r2SCAN+rVV10 run on a free-standing (010) film of 4 cation layers cut from polar orthorhombic (Pca21) ZrO2, polar axis c, with 2 H2O taken up on each face per 27 Å² cell (remark: not checked against measurements; it may have no barrier to the lower form; sensitive to the arrangement of H; only metastable; the k-mesh can miss a band edge) finished: average ionization potential of the two surfaces = 7.29 eV, electron affinity averaged over both surfaces = 2.73 eV, calculated energy gap (counting any surface states) = 4.56 eV
HSE06 on r2SCAN+rVV10 geometries run on a free-standing (010) film of 6 cation layers cut from monoclinic (P21/c) HfO2, in-plane lattice relaxed, with areas as cut, bare (remark: not checked against measurements; the k-mesh can miss a band edge) finished: average ionization potential of the two surfaces = 9.18 eV, electron affinity averaged over both surfaces = 3.62 eV, calculated energy gap (counting any surface states) = 5.57 eV
HSE06 on r2SCAN+rVV10 geometries run on a free-standing (010) film of 6 cation layers cut from monoclinic (P21/c) Hf0.5Zr0.5O2, Hf and Zr in alternate planes, 1×2 cell, bare (remark: this method missed its lab check; the k-mesh can miss a band edge) finished: bulk-referenced ionization potential (average of the two surfaces) = 8.91 eV